Calculated properties

1. Cu₂CoO₅B ludwigite: r²SCAN+U shear modulus 65 GPa, Young's modulus 172 GPa
2. rhombohedral Ga₁₂Sc₇Y₉La₃SbO₄₈ (R3): r2SCAN shear modulus 74 GPa, Young's modulus 191 GPa
3. orthorhombic Be₂SiS₄ (Pmn2₁): r²SCAN+rVV10 shear modulus 48 GPa, Young's modulus 115 GPa
4. tetragonal Cr₅Si₃: r2SCAN shear modulus 124 GPa, Young's modulus 287 GPa